Relaxed structures from a DFT study of an Al vacancy near the interface of pseudomorphic Al0.5Ga0.5N on GaN(0001)

They can include metastable forms and reference structures, such as a clean host or a free molecule. Learned potentials proposed many of the starting structures, and made any amorphous part.

A periodic cell (Al39Ga120N160, charge -3), relaxed in r2SCAN:
319
Lattice="12.7344 0 0 0 11.0283 0 0 0 25.6158" pbc="T T T"
N 3.176 1.833 0.584
N 6.374 1.842 0.735
N 9.544 1.835 0.69
N 12.72 1.842 0.743
N 1.574 4.599 0.691
N 4.783 4.599 0.734
N 7.956 4.593 0.687
N 11.136 4.596 0.735
N 3.182 7.346 0.73
N 6.365 7.348 0.688
N 12.724 7.349 0.689
N 9.548 7.353 0.733
N 1.588 10.094 0.741
N 4.771 10.091 0.69
N 7.958 10.109 0.731
N 11.135 10.107 0.687
Ga 1.616 0.932 1.285
Ga 4.742 0.927 1.267
Ga 7.956 0.921 1.341
Ga 11.133 0.914 1.332
Ga 3.174 3.643 1.267
Ga 0 3.678 1.342
Ga 6.367 3.676 1.338
Ga 9.541 3.67 1.33
Ga 1.583 6.427 1.327
Ga 4.776 6.431 1.339
Ga 7.95 6.427 1.329
Ga 11.143 6.434 1.343
Ga 3.185 9.187 1.338
Ga 6.358 9.186 1.328
Ga 9.551 9.193 1.341
Ga 12.724 9.186 1.331
N 1.592 0.92 3.277
N 4.767 0.917 3.267
N 7.958 0.917 3.306
N 11.134 0.914 3.3
N 3.178 3.67 3.267
N 6.367 3.676 3.303
N 9.545 3.673 3.299
N 12.73 3.677 3.306
N 1.586 6.432 3.297
N 4.774 6.434 3.304
N 7.954 6.43 3.298
N 11.14 6.432 3.306
N 3.182 9.187 3.304
N 6.364 9.186 3.297
N 9.549 9.188 3.305
N 12.726 9.186 3.299
Ga 0.003 1.832 3.91
Ga 3.181 1.837 3.904
Ga 6.355 1.832 3.909
Ga 9.547 1.836 3.929
Ga 1.596 4.589 3.913
Ga 4.764 4.588 3.908
Ga 7.955 4.593 3.928
Ga 11.139 4.592 3.925
Ga 9.546 7.35 3.925
Ga 3.179 7.351 3.922
Ga 6.363 7.351 3.927
Ga 12.732 7.35 3.928
Ga 1.588 10.114 3.909
Ga 4.772 10.116 3.912
Ga 7.954 10.107 3.924
Ga 11.139 10.107 3.929
N 3.181 1.836 5.874
N 6.363 1.835 5.877
N 9.548 1.837 5.889
N 12.732 1.835 5.878
N 1.591 4.593 5.879
N 4.771 4.592 5.876
N 7.956 4.594 5.889
N 11.139 4.594 5.887
N 3.18 7.35 5.885
N 6.365 7.35 5.888
N 9.547 7.351 5.887
N 12.731 7.35 5.888
N 1.588 10.109 5.877
N 4.773 10.109 5.878
N 7.956 10.107 5.886
N 11.139 10.107 5.889
Ga 1.59 0.918 6.511
Ga 4.771 0.918 6.511
Ga 7.953 0.918 6.517
Ga 11.142 0.918 6.517
Ga -0.001 3.673 6.513
Ga 3.181 3.672 6.511
Ga 6.361 3.673 6.513
Ga 9.548 3.675 6.521
Ga 1.59 6.429 6.516
Ga 4.771 6.429 6.515
Ga 7.956 6.432 6.521
Ga 11.139 6.432 6.521
Ga 0 9.19 6.517
Ga 3.18 9.191 6.512
Ga 6.362 9.19 6.516
Ga 9.547 9.188 6.522
N 1.589 0.918 8.469
N 4.773 0.918 8.467
N 7.955 0.917 8.474
N 11.14 0.918 8.472
N 3.181 3.674 8.466
N 6.364 3.674 8.471
N 9.548 3.675 8.474
N 12.732 3.674 8.471
N 1.589 6.431 8.47
N 4.773 6.431 8.472
N 7.957 6.433 8.475
N 11.139 6.432 8.477
N 3.181 9.189 8.47
N 6.364 9.189 8.471
N 9.548 9.188 8.478
N 12.732 9.189 8.472
Ga 3.182 1.837 9.11
Ga 6.362 1.836 9.114
Ga 9.549 1.837 9.114
Ga 12.732 1.836 9.114
Ga 1.592 4.594 9.111
Ga 4.771 4.592 9.114
Ga 7.957 4.594 9.113
Ga 11.14 4.593 9.116
Ga 0 7.352 9.114
Ga 3.18 7.35 9.112
Ga 6.364 7.352 9.114
Ga 9.547 7.351 9.12
Ga 1.589 10.108 9.114
Ga 4.773 10.11 9.111
Ga 7.954 10.107 9.117
Ga 11.142 10.109 9.114
N 3.184 1.838 11.055
N 6.362 1.835 11.064
N 9.551 1.838 11.061
N 12.731 1.835 11.064
N 1.593 4.595 11.057
N 4.771 4.592 11.063
N 7.96 4.596 11.06
N 11.138 4.594 11.066
N 3.179 7.349 11.062
N 0 7.352 11.061
N 6.367 7.353 11.061
N 9.547 7.351 11.071
N 1.587 10.107 11.064
N 4.776 10.11 11.058
N 7.955 10.107 11.068
N 11.143 10.109 11.061
Ga 1.594 0.92 11.711
Ga 4.77 0.918 11.723
Ga 7.957 0.919 11.711
Ga 11.14 0.917 11.72
Ga 0.001 3.676 11.706
Ga 3.18 3.672 11.722
Ga 6.366 3.676 11.708
Ga 9.547 3.674 11.72
Ga 1.589 6.431 11.72
Ga 4.773 6.432 11.71
Ga 7.954 6.431 11.722
Ga 11.143 6.433 11.711
Ga 3.184 9.188 11.707
Ga 6.362 9.189 11.721
Ga 9.55 9.192 11.714
Ga 12.731 9.189 11.721
N 1.625 0.938 13.646
N 7.991 0.937 13.649
N 0.03 3.697 13.64
N 6.4 3.695 13.642
N 4.806 6.452 13.647
N 3.216 9.204 13.641
N 4.742 0.9 13.669
N 11.11 0.9 13.671
N 3.152 3.656 13.669
N 9.52 3.658 13.674
N 1.56 6.416 13.671
N 7.928 6.415 13.676
N 11.173 6.452 13.653
N 6.337 9.172 13.672
N 9.582 9.21 13.656
N 12.7 9.171 13.672
Ga 0.005 1.841 14.29
Al 3.184 1.838 14.296
Ga 6.364 1.84 14.297
Al 9.551 1.836 14.277
Al 1.593 4.592 14.278
Ga 4.775 4.593 14.297
Al 7.956 4.593 14.274
Ga 11.148 4.594 14.29
Al 0.002 7.353 14.28
Ga 3.185 7.352 14.295
Al 6.363 7.352 14.277
Ga 9.552 7.355 14.291
Ga 1.597 10.11 14.291
Al 4.771 10.11 14.279
Ga 7.956 10.113 14.295
Al 11.145 10.112 14.281
N 1.545 4.576 16.145
N 4.736 10.075 16.146
N 3.149 1.817 16.164
N 9.52 1.82 16.157
N 0.023 1.867 16.215
N 6.404 1.866 16.22
N 4.819 4.612 16.22
N 7.932 4.58 16.157
N 11.168 4.616 16.235
N 6.336 7.332 16.157
N 12.698 7.334 16.159
N 3.212 7.358 16.237
N 9.58 7.375 16.238
N 1.628 10.111 16.216
N 7.987 10.13 16.238
N 11.112 10.095 16.163
Al 7.955 0.932 16.824
Ga 11.149 0.924 16.838
Al 0.013 3.678 16.815
Al 6.367 3.676 16.813
Ga 9.542 3.668 16.819
Ga 1.582 6.411 16.833
Al 4.78 6.423 16.825
Ga 7.946 6.429 16.819
Al 11.15 6.439 16.815
Ga 0.004 9.194 16.839
Al 3.19 9.191 16.818
Ga 6.343 9.192 16.833
Al 9.557 9.203 16.818
Al 1.602 0.922 16.863
Ga 4.748 0.92 16.898
Ga 3.173 3.651 16.897
N 1.428 0.82 18.646
N 4.953 0.771 18.73
N 8.032 0.949 18.702
N 0.025 3.705 18.701
N 6.416 3.703 18.697
N 3.147 3.904 18.73
N 11.163 6.445 18.704
N 4.839 6.486 18.704
N 3.22 9.196 18.702
N 9.584 9.211 18.705
N 11.079 0.91 18.781
N 9.52 3.661 18.773
N 7.94 6.404 18.773
N 1.523 6.454 18.778
N 6.369 9.131 18.778
N 12.67 9.144 18.78
Ga 0.048 1.829 19.337
Ga 6.349 1.829 19.326
Al 9.548 1.837 19.343
Al 1.601 4.602 19.333
Ga 4.76 4.588 19.326
Al 7.95 4.583 19.34
Ga 11.156 4.59 19.34
Ga 3.19 7.348 19.329
Al 6.376 7.341 19.344
Ga 9.557 7.36 19.338
Al 12.711 7.357 19.345
Ga 1.606 10.146 19.335
Al 4.784 10.11 19.331
Ga 7.956 10.131 19.329
Al 11.143 10.121 19.334
N 9.516 1.823 21.242
N 1.537 4.59 21.238
N 7.928 4.574 21.239
N 6.343 7.327 21.243
N 12.684 7.33 21.244
N 4.746 10.063 21.237
N 11.103 10.092 21.238
N 0.018 1.861 21.316
N 6.418 1.863 21.304
N 4.824 4.627 21.304
N 11.169 4.613 21.312
N 3.213 7.365 21.308
N 9.58 7.371 21.309
N 1.617 10.11 21.315
N 7.992 10.131 21.306
Ga 4.778 0.908 21.822
N 3.152 1.819 21.791
Ga 3.177 3.683 21.822
Al 1.583 0.912 21.875
Al 7.96 0.927 21.863
Ga 11.136 0.921 21.862
Al 0.01 3.674 21.867
Al 6.363 3.673 21.861
Ga 9.541 3.669 21.866
Ga 1.579 6.428 21.86
Al 4.781 6.433 21.861
Ga 7.95 6.423 21.866
Al 11.143 6.432 21.869
Al 3.186 9.194 21.861
Ga 6.358 9.184 21.861
Al 9.553 9.197 21.862
Ga 12.726 9.186 21.86
N 1.532 0.884 23.804
N 4.812 0.852 23.849
N 8.003 0.937 23.769
N 11.086 0.895 23.836
N 0.03 3.696 23.776
N 3.145 3.742 23.849
N 6.403 3.697 23.77
N 9.513 3.654 23.837
N 1.544 6.428 23.835
N 7.926 6.407 23.836
N 11.168 6.447 23.773
N 4.816 6.467 23.768
N 3.216 9.209 23.773
N 6.344 9.156 23.835
N 9.582 9.206 23.768
N 12.678 9.155 23.835
Al 3.176 1.833 24.085
Ga 6.371 1.832 24.381
Al 9.542 1.832 24.395
Ga 12.718 1.833 24.395
Al 1.587 4.606 24.396
Ga 4.773 4.605 24.38
Al 7.951 4.587 24.395
Ga 11.145 4.591 24.386
Al 6.366 7.347 24.394
Al 12.721 7.349 24.395
Ga 3.185 7.354 24.377
Ga 9.551 7.353 24.385
Ga 1.579 10.095 24.392
Al 4.782 10.1 24.394
Ga 7.959 10.113 24.38
Al 11.134 10.107 24.392

A periodic cell (Al39Ga120N160, charge -2, net moment 1 μB), relaxed in r2SCAN:
319
Lattice="12.7344 0 0 0 11.0283 0 0 0 25.6158" pbc="T T T"
N 3.179 1.835 0.657
N 6.367 1.838 0.721
N 9.546 1.836 0.682
N 12.733 1.838 0.724
N 1.587 4.593 0.676
N 4.776 4.595 0.721
N 7.955 4.593 0.683
N 11.141 4.595 0.729
N 6.364 7.349 0.681
N 12.729 7.35 0.682
N 3.183 7.351 0.725
N 9.55 7.353 0.729
N 1.591 10.107 0.722
N 4.771 10.105 0.675
N 7.959 10.109 0.727
N 11.137 10.107 0.681
Ga 1.598 0.922 1.328
Ga 4.764 0.916 1.314
Ga 7.96 0.921 1.339
Ga 11.136 0.915 1.327
Ga 0.004 3.677 1.337
Ga 3.176 3.668 1.314
Ga 6.368 3.677 1.336
Ga 9.543 3.672 1.33
Ga 1.585 6.428 1.325
Ga 4.777 6.433 1.337
Ga 7.951 6.429 1.329
Ga 11.145 6.435 1.342
Ga 3.187 9.192 1.335
Ga 6.359 9.187 1.325
Ga 9.553 9.193 1.342
Ga 12.727 9.187 1.326
N 1.592 0.919 3.292
N 4.77 0.917 3.284
N 7.958 0.919 3.299
N 11.138 0.917 3.292
N -0.001 3.676 3.298
N 3.179 3.672 3.284
N 6.366 3.676 3.297
N 9.546 3.674 3.294
N 1.587 6.431 3.291
N 4.775 6.433 3.298
N 7.955 6.431 3.294
N 11.142 6.433 3.301
N 3.183 9.19 3.297
N 6.363 9.188 3.291
N 9.55 9.19 3.301
N 12.73 9.188 3.292
Ga 3.182 1.837 3.923
Ga 6.362 1.836 3.921
Ga 9.549 1.837 3.929
Ga 12.733 1.836 3.922
Ga 1.592 4.593 3.925
Ga 4.771 4.592 3.921
Ga 7.957 4.594 3.929
Ga 11.14 4.593 3.925
Ga -0.001 7.352 3.928
Ga 3.18 7.351 3.923
Ga 6.365 7.352 3.928
Ga 9.547 7.35 3.926
Ga 1.589 10.109 3.921
Ga 4.773 10.11 3.925
Ga 7.955 10.108 3.925
Ga 11.142 10.109 3.929
N 3.182 1.837 5.882
N 6.364 1.836 5.882
N 9.549 1.837 5.886
N 12.732 1.836 5.882
N 1.59 4.594 5.883
N 4.772 4.593 5.881
N 7.957 4.594 5.886
N 11.14 4.594 5.885
N 3.181 7.351 5.882
N 6.365 7.351 5.886
N 9.548 7.351 5.886
N 12.732 7.351 5.886
N 1.589 10.108 5.881
N 4.773 10.108 5.883
N 7.956 10.108 5.884
N 11.141 10.108 5.886
Ga 1.59 0.918 6.52
Ga 4.773 0.918 6.52
Ga 7.955 0.918 6.521
Ga 11.141 0.918 6.522
Ga 3.182 3.675 6.52
Ga 6.364 3.674 6.521
Ga 9.549 3.675 6.522
Ga 12.732 3.674 6.521
Ga 1.59 6.432 6.521
Ga 4.772 6.431 6.52
Ga 7.957 6.432 6.523
Ga 11.14 6.432 6.522
Ga -0.001 9.19 6.522
Ga 3.181 9.189 6.52
Ga 6.364 9.19 6.521
Ga 9.548 9.189 6.523
N 1.589 0.918 8.474
N 4.773 0.918 8.472
N 7.956 0.918 8.476
N 11.14 0.918 8.474
N 3.182 3.675 8.472
N 6.364 3.675 8.476
N 9.549 3.675 8.475
N 12.732 3.675 8.476
N 1.59 6.432 8.473
N 4.773 6.431 8.475
N 7.957 6.432 8.475
N 11.14 6.432 8.477
N 3.181 9.189 8.475
N 6.365 9.189 8.474
N 9.548 9.189 8.478
N 12.732 9.189 8.474
Ga 3.183 1.837 9.116
Ga 6.363 1.836 9.12
Ga 9.549 1.837 9.117
Ga 12.732 1.836 9.119
Ga 1.592 4.594 9.117
Ga 4.771 4.593 9.119
Ga 7.957 4.594 9.117
Ga 11.139 4.593 9.119
Ga 0 7.352 9.117
Ga 3.18 7.35 9.118
Ga 6.365 7.352 9.117
Ga 9.547 7.351 9.121
Ga 1.589 10.108 9.12
Ga 4.774 10.109 9.117
Ga 7.955 10.107 9.12
Ga 11.142 10.109 9.117
N 3.184 1.838 11.061
N 6.362 1.835 11.069
N 9.551 1.838 11.065
N 12.731 1.835 11.069
N 1.593 4.595 11.063
N 4.77 4.592 11.069
N 7.959 4.596 11.064
N 11.138 4.593 11.069
N 3.179 7.349 11.068
N 0 7.352 11.065
N 6.367 7.352 11.065
N 9.546 7.351 11.073
N 1.587 10.107 11.069
N 4.775 10.11 11.063
N 7.954 10.107 11.071
N 11.143 10.109 11.065
Ga 1.594 0.92 11.715
Ga 4.769 0.918 11.727
Ga 7.957 0.919 11.713
Ga 11.14 0.917 11.723
Ga 0.001 3.676 11.71
Ga 3.18 3.671 11.726
Ga 6.365 3.675 11.711
Ga 9.547 3.674 11.722
Ga 1.589 6.43 11.723
Ga 4.773 6.432 11.713
Ga 7.954 6.431 11.722
Ga 11.143 6.433 11.712
Ga 3.183 9.189 11.711
Ga 6.362 9.189 11.723
Ga 9.55 9.192 11.714
Ga 12.731 9.189 11.724
N 0.03 3.695 13.647
N 6.398 3.694 13.649
N 3.215 9.205 13.649
N 1.625 0.937 13.653
N 4.741 0.9 13.677
N 7.989 0.937 13.653
N 11.11 0.9 13.676
N 3.151 3.655 13.676
N 9.518 3.658 13.677
N 1.559 6.414 13.677
N 7.926 6.415 13.678
N 4.805 6.45 13.653
N 11.172 6.452 13.655
N 6.335 9.172 13.677
N 9.581 9.21 13.658
N 12.7 9.171 13.677
Ga 0.005 1.839 14.293
Al 3.183 1.838 14.3
Ga 6.362 1.839 14.298
Al 9.549 1.836 14.275
Al 1.593 4.591 14.281
Ga 4.773 4.591 14.299
Al 7.955 4.592 14.273
Ga 11.146 4.594 14.288
Al 0.001 7.352 14.278
Ga 3.184 7.352 14.295
Al 6.362 7.352 14.276
Ga 9.551 7.354 14.288
Ga 1.596 10.111 14.294
Al 4.771 10.111 14.282
Ga 7.955 10.112 14.293
Al 11.144 10.111 14.279
N 3.148 1.816 16.174
N 9.518 1.819 16.158
N 0.024 1.864 16.225
N 6.4 1.863 16.228
N 1.547 4.574 16.153
N 4.814 4.61 16.228
N 7.929 4.578 16.159
N 11.167 4.614 16.236
N 6.335 7.332 16.159
N 12.697 7.333 16.161
N 3.211 7.359 16.24
N 9.578 7.373 16.238
N 1.625 10.114 16.226
N 4.736 10.079 16.154
N 7.985 10.129 16.24
N 11.109 10.094 16.165
Al 7.954 0.929 16.819
Ga 11.144 0.922 16.831
Al 0.01 3.678 16.812
Al 6.367 3.676 16.811
Ga 9.54 3.668 16.814
Ga 1.58 6.412 16.827
Al 4.78 6.424 16.821
Ga 7.945 6.428 16.814
Al 11.147 6.438 16.81
Ga 0 9.191 16.831
Al 3.189 9.191 16.816
Ga 6.344 9.19 16.828
Al 9.554 9.2 16.813
Al 1.603 0.923 16.869
Ga 4.746 0.92 16.899
Ga 3.172 3.649 16.899
N 1.437 0.826 18.669
N 4.944 0.776 18.747
N 8.028 0.947 18.702
N 0.022 3.704 18.703
N 6.414 3.703 18.7
N 3.146 3.894 18.745
N 11.162 6.445 18.702
N 4.837 6.483 18.704
N 3.219 9.195 18.704
N 9.582 9.21 18.703
N 11.077 0.908 18.778
N 9.518 3.66 18.772
N 7.938 6.404 18.772
N 1.523 6.45 18.778
N 6.365 9.132 18.778
N 12.669 9.144 18.777
Ga 0.031 1.831 19.327
Ga 6.356 1.831 19.32
Al 9.546 1.837 19.338
Al 1.593 4.604 19.329
Ga 4.766 4.592 19.32
Al 7.952 4.585 19.335
Ga 11.151 4.593 19.334
Ga 3.189 7.344 19.322
Al 6.376 7.34 19.339
Ga 9.555 7.36 19.333
Al 12.708 7.354 19.338
Ga 1.599 10.131 19.325
Al 4.783 10.102 19.328
Ga 7.956 10.128 19.324
Al 11.139 10.118 19.328
N 9.513 1.823 21.24
N 1.536 4.587 21.239
N 7.926 4.574 21.235
N 6.341 7.326 21.241
N 12.684 7.328 21.24
N 4.744 10.063 21.239
N 11.101 10.091 21.233
N 0.01 1.861 21.312
N 6.414 1.862 21.307
N 4.821 4.623 21.306
N 11.166 4.614 21.307
N 3.212 7.362 21.303
N 9.579 7.371 21.305
N 1.614 10.104 21.311
N 7.99 10.13 21.303
N 3.148 1.816 21.48
Al 1.556 0.897 21.829
Ga 4.795 0.896 21.804
Ga 3.175 3.703 21.804
Al 7.963 0.924 21.859
Ga 11.127 0.917 21.856
Al 0 3.676 21.86
Al 6.368 3.676 21.857
Ga 9.54 3.671 21.862
Ga 1.577 6.432 21.854
Al 4.781 6.435 21.857
Ga 7.951 6.424 21.862
Al 11.14 6.433 21.866
Al 3.184 9.186 21.855
Ga 6.362 9.18 21.856
Al 9.551 9.195 21.858
Ga 12.718 9.18 21.854
N 1.611 0.93 23.757
N 4.75 0.891 23.816
N 7.996 0.937 23.765
N 11.101 0.896 23.83
N 0.03 3.697 23.767
N 3.146 3.667 23.816
N 6.404 3.697 23.765
N 9.514 3.655 23.832
N 1.552 6.417 23.829
N 7.925 6.41 23.832
N 4.811 6.457 23.764
N 11.173 6.452 23.768
N 3.217 9.207 23.764
N 6.336 9.166 23.829
N 9.584 9.209 23.764
N 12.691 9.167 23.829
Al 3.18 1.836 24.349
Ga 0 1.839 24.375
Ga 6.367 1.838 24.371
Al 9.545 1.834 24.392
Al 1.588 4.594 24.381
Ga 4.776 4.596 24.37
Al 7.954 4.591 24.393
Ga 11.144 4.596 24.384
Al 6.363 7.349 24.391
Al 12.728 7.35 24.391
Ga 3.186 7.353 24.378
Ga 9.552 7.354 24.384
Ga 1.593 10.107 24.373
Al 4.772 10.106 24.38
Ga 7.961 10.111 24.38
Al 11.136 10.107 24.39

A periodic cell (Al39Ga120N160, charge +3), relaxed in r2SCAN:
319
Lattice="12.7344 0 0 0 11.0283 0 0 0 25.6158" pbc="T T T"
N 3.175 1.827 0.648
N 6.357 1.828 0.724
N 9.539 1.829 0.687
N 12.731 1.828 0.723
N 1.591 4.578 0.663
N 4.761 4.58 0.708
N 7.947 4.584 0.682
N 11.136 4.587 0.733
N 3.178 7.342 0.73
N 6.355 7.34 0.68
N 9.544 7.343 0.729
N 12.727 7.339 0.689
N 1.586 10.104 0.722
N 4.766 10.101 0.679
N 7.951 10.1 0.727
N 11.132 10.098 0.688
Ga 3.17 3.658 1.35
Ga 1.592 0.914 1.361
Ga 4.758 0.908 1.351
Ga 7.958 0.91 1.368
Ga 11.129 0.905 1.355
Ga 0 3.67 1.361
Ga 6.362 3.672 1.362
Ga 9.536 3.664 1.358
Ga 1.579 6.415 1.353
Ga 4.773 6.423 1.363
Ga 7.946 6.421 1.355
Ga 11.139 6.428 1.37
Ga 3.18 9.184 1.366
Ga 6.355 9.176 1.355
Ga 9.548 9.183 1.368
Ga 12.721 9.178 1.356
N 1.592 0.915 3.302
N 4.767 0.913 3.295
N 7.955 0.914 3.308
N 11.138 0.913 3.301
N 0 3.671 3.303
N 3.178 3.666 3.294
N 6.362 3.671 3.304
N 9.544 3.67 3.303
N 1.587 6.422 3.299
N 4.772 6.424 3.304
N 7.952 6.426 3.301
N 11.14 6.429 3.311
N 3.181 9.184 3.307
N 6.36 9.183 3.3
N 9.548 9.186 3.309
N 12.73 9.183 3.301
Ga 3.18 1.833 3.949
Ga 6.361 1.832 3.943
Ga 9.548 1.833 3.947
Ga 12.731 1.833 3.943
Ga 1.59 4.588 3.948
Ga 4.769 4.587 3.945
Ga 7.955 4.59 3.947
Ga 11.139 4.589 3.944
Ga 3.179 7.344 3.943
Ga 6.363 7.346 3.946
Ga 9.546 7.346 3.945
Ga 12.733 7.346 3.948
Ga 1.587 10.104 3.944
Ga 4.772 10.104 3.946
Ga 7.954 10.102 3.944
Ga 11.14 10.104 3.947
N 0.001 1.836 5.896
N 3.184 1.837 5.899
N 6.365 1.836 5.896
N 9.552 1.836 5.897
N 1.593 4.592 5.899
N 4.773 4.592 5.897
N 7.958 4.592 5.898
N 11.144 4.592 5.897
N 0.002 7.35 5.899
N 3.183 7.349 5.896
N 6.365 7.349 5.897
N 9.551 7.35 5.896
N 1.592 10.109 5.896
N 4.775 10.108 5.896
N 7.959 10.107 5.895
N 11.144 10.107 5.897
Ga 1.592 0.917 6.533
Ga 4.775 0.917 6.532
Ga 7.959 0.917 6.528
Ga 11.144 0.917 6.53
Ga 0.001 3.674 6.533
Ga 3.184 3.674 6.535
Ga 6.366 3.674 6.531
Ga 9.552 3.674 6.529
Ga 1.592 6.431 6.533
Ga 4.774 6.431 6.531
Ga 7.96 6.432 6.528
Ga 11.143 6.431 6.53
Ga 0.001 9.189 6.53
Ga 3.183 9.188 6.528
Ga 6.367 9.189 6.528
Ga 9.551 9.188 6.53
N 1.597 0.921 8.494
N 4.777 0.921 8.491
N 7.964 0.921 8.486
N 11.148 0.92 8.487
N 0.005 3.678 8.495
N 3.187 3.678 8.496
N 6.369 3.679 8.492
N 9.556 3.678 8.486
N 1.595 6.433 8.494
N 4.777 6.434 8.493
N 7.963 6.436 8.485
N 11.147 6.435 8.49
N 0.004 9.193 8.487
N 3.186 9.191 8.488
N 6.371 9.192 8.484
N 9.556 9.193 8.489
Ga 0.002 1.839 9.116
Ga 3.189 1.84 9.118
Ga 6.373 1.838 9.11
Ga 9.558 1.84 9.111
Ga 1.596 4.598 9.12
Ga 4.778 4.597 9.119
Ga 7.966 4.599 9.108
Ga 11.145 4.598 9.115
Ga 0.003 7.357 9.114
Ga 3.185 7.356 9.115
Ga 6.374 7.356 9.109
Ga 9.554 7.355 9.114
Ga 1.594 10.11 9.115
Ga 4.78 10.109 9.111
Ga 7.963 10.11 9.112
Ga 11.148 10.112 9.115
N 0.005 1.842 11.083
N 3.193 1.846 11.092
N 6.376 1.84 11.075
N 9.564 1.844 11.074
N 1.602 4.601 11.098
N 4.778 4.599 11.098
N 7.972 4.603 11.07
N 11.149 4.601 11.082
N 0.008 7.364 11.079
N 3.186 7.361 11.084
N 6.378 7.359 11.071
N 9.557 7.357 11.079
N 1.596 10.114 11.081
N 4.783 10.112 11.073
N 7.966 10.112 11.076
N 11.154 10.117 11.079
Ga 1.595 0.921 11.693
Ga 4.791 0.917 11.695
Ga 7.973 0.922 11.69
Ga 11.149 0.923 11.708
Ga 0.001 3.677 11.694
Ga 3.189 3.679 11.707
Ga 6.387 3.678 11.68
Ga 9.558 3.68 11.7
Ga 1.594 6.448 11.701
Ga 7.966 6.439 11.7
Ga 11.15 6.443 11.695
Ga 4.786 6.452 11.683
Ga 0.007 9.2 11.711
Ga 3.189 9.203 11.699
Ga 6.376 9.196 11.701
Ga 9.56 9.197 11.694
N 6.423 3.699 13.647
N 1.631 0.942 13.662
N 4.768 0.899 13.67
N 8.008 0.944 13.651
N 11.131 0.913 13.692
N 0.033 3.696 13.669
N 9.533 3.666 13.678
N 1.566 6.435 13.688
N 7.939 6.424 13.678
N 4.817 6.477 13.656
N 11.186 6.464 13.661
N 3.217 9.225 13.669
N 6.351 9.181 13.677
N 9.596 9.219 13.657
N 12.72 9.191 13.698
N 3.165 3.667 13.754
Al 3.208 1.796 14.214
Al 9.565 1.846 14.244
Al 1.566 4.626 14.211
Ga 4.836 4.631 14.195
Al 7.981 4.607 14.239
Al 6.389 7.371 14.245
Ga 0.016 1.84 14.273
Ga 6.389 1.838 14.253
Ga 11.144 4.61 14.253
Al 0.003 7.375 14.252
Ga 3.192 7.374 14.257
Ga 9.56 7.366 14.256
Ga 1.602 10.128 14.285
Al 4.793 10.111 14.252
Ga 7.973 10.119 14.257
Al 11.151 10.12 14.252
N 9.54 1.828 16.148
N 7.942 4.587 16.145
N 4.753 10.09 16.145
N 3.19 1.812 16.15
N 6.423 1.869 16.209
N 1.559 4.597 16.168
N 4.832 4.631 16.232
N 11.184 4.629 16.228
N 6.346 7.338 16.152
N 3.218 7.386 16.238
N 9.588 7.38 16.228
N 12.713 7.359 16.163
N 8 10.134 16.226
N 11.122 10.102 16.159
N 0.066 1.863 16.272
Ga 3.208 3.677 16.324
N 1.64 10.184 16.291
Ga 4.821 0.907 16.846
Al 7.98 0.926 16.778
Ga 11.144 0.92 16.777
Al 1.653 0.981 16.826
Al 6.405 3.669 16.754
Ga 9.554 3.676 16.765
Al 12.727 3.686 16.772
Ga 7.965 6.437 16.777
Ga 1.591 6.468 16.769
Al 4.79 6.464 16.76
Al 11.15 6.455 16.775
Ga 0.003 9.22 16.791
Al 3.207 9.219 16.792
Ga 6.372 9.199 16.783
Al 9.561 9.202 16.781
N 4.895 0.811 18.717
N 8.034 0.941 18.676
N 9.528 3.65 18.739
N 6.444 3.681 18.663
N 12.722 3.704 18.68
N 1.551 6.45 18.747
N 4.807 6.465 18.674
N 11.182 6.474 18.682
N 3.226 9.215 18.7
N 9.596 9.215 18.684
N 11.117 0.903 18.75
N 7.936 6.401 18.752
N 6.36 9.147 18.751
N 12.723 9.225 18.764
N 1.706 1.058 18.86
Ga 6.368 1.791 19.289
Al 9.543 1.833 19.319
Al 8.006 4.588 19.317
Ga 11.076 4.636 19.327
Ga 3.193 7.375 19.342
Al 6.407 7.375 19.317
Ga 9.552 7.374 19.324
Al 12.697 7.415 19.322
Al 4.804 10.119 19.296
Ga 7.971 10.122 19.308
Al 11.131 10.115 19.331
Ga 12.626 1.89 19.378
Al 1.24 4.784 19.426
Ga 5.118 4.761 19.396
Ga 1.634 10.087 19.381
N 2.562 1.974 19.53
N 2.69 1.883 20.799
N 9.501 1.819 21.21
N 1.511 4.591 21.213
N 4.786 4.583 21.248
N 7.906 4.559 21.206
N 6.318 7.297 21.206
N 12.68 7.321 21.209
N 4.728 10.056 21.209
N 11.089 10.08 21.221
N 6.409 1.849 21.273
N 12.681 1.857 21.304
N 11.152 4.614 21.282
N 3.204 7.359 21.29
N 9.567 7.361 21.284
N 1.596 10.076 21.313
N 7.978 10.117 21.281
Ga 3.132 3.701 21.79
Ga 5.018 0.746 21.916
Al 1.429 0.827 21.863
Al 7.99 0.903 21.865
Ga 11.069 0.889 21.893
Al 6.387 3.649 21.882
Ga 9.525 3.661 21.879
Al 12.679 3.667 21.904
Al 4.763 6.448 21.883
Ga 7.95 6.41 21.872
Al 11.124 6.432 21.875
Ga 1.562 6.469 21.898
Ga 6.382 9.135 21.868
Al 3.177 9.177 21.89
Al 9.539 9.178 21.869
Ga 12.679 9.155 21.889
N 1.617 0.93 23.712
N 3.132 3.618 23.723
N 4.727 0.884 23.783
N 7.983 0.929 23.751
N 11.092 0.886 23.83
N 9.503 3.646 23.821
N 0.017 3.688 23.763
N 6.391 3.687 23.75
N 1.546 6.4 23.822
N 4.798 6.431 23.751
N 7.914 6.401 23.815
N 11.168 6.445 23.757
N 3.209 9.192 23.763
N 6.321 9.153 23.812
N 9.574 9.2 23.755
N 12.685 9.157 23.828
Al 3.16 1.818 24.382
Ga 6.382 1.842 24.417
Al 9.534 1.828 24.422
Ga 12.719 1.832 24.41
Al 1.573 4.577 24.397
Ga 4.768 4.577 24.391
Al 7.949 4.588 24.415
Ga 11.127 4.597 24.417
Ga 3.179 7.338 24.418
Al 6.357 7.332 24.414
Ga 9.545 7.348 24.408
Al 12.713 7.337 24.424
Ga 1.585 10.092 24.407
Al 4.759 10.07 24.421
Ga 7.957 10.098 24.408
Al 11.122 10.092 24.422
